Simulation summary

formula	space group	system	functional	E$_{vac}$ − E$_F$ [eV]
orthorhombic MoGeSi (010) surface	Fdd2, No. 43	t$_{film}$ = 6.6 Å	LDA	4.5
orthorhombic PtPdSi$_2$ (100) surface	Pmn2$_1$, No. 31	t$_{film}$ = 5.3 Å	PBEsol	4.8
tetragonal Ti$_4$CN$_3$ (110) surface	P4/mmm, No. 123	t$_{film}$ = 8.5 Å	r2SCAN	3.0
monoclinic TiIrO$_4$ (010) surface	P2$_1$/c, No. 14	t$_{film}$ = 9.7 Å	PBE	6.2